Simulation summary

[Pt(NH$_3$)$_4$]²⁺ complex in water, square planar, singlet / B3LYP-D4/C-PCM with 12 explicit outer waters / mean Pt–N(ammine) distance 2.071 angstrom / number of hydrogen bonds donated to outer-sphere water molecules 8 / number of H-bonds accepted by the solute from the outer waters 0.00